Interstitial Li in BN [F-43m] was studied in r²SCAN, where its Bader charge on Li for defect charge state q = +1 equals 0.81 e.
Within HSE06 (relaxed in HSE06), interstitial H in amorphous Ga-Zn oxide (Ga:Zn = 1:5) (150-atom sample no. 2) (remark: a learned potential made the glass; the activation energy is too high, to judge by measurements) is found to have a macroscopic migration barrier, highest saddle on the easiest long-range path minus deepest-site energy, q = +1 of 1.35 eV.